First-principles data

compound & system & functional & shortest Ti–N bond [Å] & largest bonded Ti–N distance [Å] & Ti(surface)-N(adsorbate) bond distance [Å] \\
\hline
pristine TiN(100) & surface Ti atom (bonded to 5 N, and to N of the adsorbate; 0.1 Å below the adsorbate-free surface's top heavy atom) beside intact adsorbed HNEtMe, surface coverage 0.86 nm⁻² & r2SCAN+rVV10 & 2.09 & 2.14 & 2.36 \\